1. HfO8Ti2W (C222, #21), +3% equibiaxial strain in (001), other strain components zero: DFT-PBEsol (remark: doubtful) energy relative to the unstrained cell 23.41 meV/atom
2. Ca2CdO4Zn (P4/mmm, #123): SevenNet-l3i5 (machine-learned potential) elastic constant C44 62.17 GPa, Poisson's ratio (Hill average) 0.285, longitudinal speed of sound in a polycrystal 6.346 km/s, transverse speed of sound in a polycrystal 3.478 km/s, elastic Debye temperature 489.8 K
3. Hf2Se3Te (Cm), Cm order: MACE-MPA-0+D3(BJ) (machine-learned potential) energy relative to the P21/m order -1.434 meV/atom
4. O3W (P4/nmm, #129): PET-OMAD-S (machine-learned potential) elastic Debye temperature 509.8 K; vs experiment: O3W (phase not stated): Debye temperature = 380 K (1 to 55 K, calorimetric, heat capacity)
5. ordered Sn0.5Ge0.5O2 (I-4, #82): HSE06@PBE calculated band gap 4.4 eV
6. Al3CuNiRu (P3m1, #156): MACE-MPA-0 (machine-learned potential) (remark: without LO-TO splitting) top optical phonon 334 cm-1
7. TiO2 (P3221), -1.2% biaxial strain in the (11-20) plane: DFT-PBEsol energy relative to the unstrained cell 0.749 meV/atom, mean in-plane stress, positive in tension -0.148 GPa
8. C7Si5 (Cm, #8), +0.5% (010) biaxial strain: DFT-PBEsol volume 11 Å³/atom
9. Cu2InScO4 (P-3m1): DFT-PBE elastic constant C33 332.7 GPa, elastic constant C44 20.00 GPa, Poisson's ratio (Hill average) 0.354, longitudinal speed of sound in a polycrystal 5.853 km/s, transverse speed of sound in a polycrystal 2.782 km/s, elastic Debye temperature 390.3 K
10. GaInN5Sc3 (Cm, #8), -2.4% (001) biaxial strain: PET-OMat-S (machine-learned potential) energy relative to the unstrained cell 14.62 meV/atom, mean in-plane stress, positive in tension -8.787 GPa
11. CuO2Pb, isolated sheet: DFT (LDA) (remark: doubtful) work function 5.6 eV
12. S4TaW, isolated sheet: DFT-PBE work function 5.9 eV
13. GeSe, isolated sheet: DFT-HSE06 (remark: doubtful) ionization energy 6.6 eV
14. Bi2Sn3 (Pn-3m, #224): r²SCAN+rVV10 (remark: doubtful: the k-mesh, or the interpolation on it, may be too coarse) density of states within about 0.2 eV of the Fermi level 0.288 states/eV per atom
15. monoclinic HfO2 (P21/c, #14): SCAN (remark: doubtful: it includes the strain energy of another functional's geometry) energy relative to the C2/m structure -76.88 meV/atom
16. ordered CdSe0.5Te0.5 (P-4m2, #115): DFT-HSE06 calculated smallest direct gap 1.306 eV
17. Mg3Al2N4 (C2/c), +2.4% uniaxial strain along [100], other dimensions held: DFT-r2SCAN calculated band gap 3.3 eV
18. AlAs2Ga2Sb (P3m1, #156): PET-OMAD-S (machine-learned potential) energy of formation -0.3 eV/atom
19. AlGaInN3 (Cm, #8), uniaxial ε_[100] = +2.4%, ε⊥ = 0: DFT-PBE mean distance to the nearest neighbour 1.979 Å, shortest distance from Al to its first shell of neighbours 1.914 Å, longest distance from Al to its first shell of neighbours 1.961 Å
20. CaIrOS2 (Cmcm, #63), under 7.5 GPa: MACE-MPA-0+D3(BJ) (machine-learned potential) volume 15 Å³/atom
21. O6RuSr2Ti (P4/mmm, #123): DFT-r2SCAN density of states within about 0.2 eV of the Fermi level 0.134 states/eV per atom, spin polarisation near the Fermi level -87.44 %, largest spin moment on one atom 1.425 μB
22. Zr3Ag3In2 (Pmm2): PET-OMat-S (machine-learned potential) (remark: doubtful: it relaxed to a cell whose proportions differ from the given one's by over 8%) volume 21 Å³/atom
23. ordered Hg0.25Zn0.75Te (P3m1, #156), +3% (11-20) biaxial strain: DFT-r2SCAN strain normal to the (11-20) plane -2.116 %
24. ordered Hf0.5Zr0.5S2, isolated sheet: DFT-PBE ionization energy 6.4 eV
25. anatase-type O2Sn (I41/amd, #141), +2.4% equibiaxial strain in (001), other strain components zero: DFT-PBEsol energy relative to the unstrained cell 15.44 meV/atom, mean in-plane stress, positive in tension 7.353 GPa
26. Cd3Se2SnTe2 (P4mm, #99), +1.6% strain applied along the [110] axis: rev-vdW-DF2 volume 27 Å³/atom
27. C2MgN4Sn (C2/m, #12): HSE06@PBE calculated band gap 1.1 eV
28. GaIn2N4Sc (P3m1, #156), under 5 GPa: DFT-HSE06 calculated band gap 2.0 eV
29. TiVMoN3 (P3m1), at 4.5 GPa: DFT-PBE change in volume -1.413 %
30. ordered Hf0.8Zr0.2Se2 (P-3m1, #164): PBE+D3(BJ) energy of formation -1.3 eV/atom
31. FeMnPt6 (P4/mmm, #123): revTPSS calculated band gap 0.0 eV
32. HfZrSi2O8 (C222), -1% uniaxial strain along [100]: HSE06@PBE calculated band gap 5.4 eV